DFT-r2SCAN predicts that Sr3RuO6 (space group P2_1/c) (remark: the magnetic order is undecided) has a magnetic moment of 0.2 μ_B/atom.
DFT-r2SCAN gives the (010) surface of SrCaMgP2 (space group Cmc2_1) a surface energy γ of 0.9 J/m^2.
DFT-r2SCAN predicts that Sr10MnRu4O20 (space group I4/m) has a modulus of rigidity of 68 GPa and a Young's modulus E of 175 GPa.
DFT-HSE06 gives MnSb4O12 (space group P1) a formation enthalpy of -1.3 eV per atom.